[r2SCAN+U] Ac2CoCrO6 (R-3): largest atomic moment = 2.40 μB, magnetisation = 0.29 T, lead of parallel spins over the best other order = 32 meV per magnetic atom
[DFT-r2SCAN] ScZrTi2N5 (Cm): density = 4.48 g/cm³, energy above competing phases = 69 meV/atom, cohesive energy = 6.55 eV/atom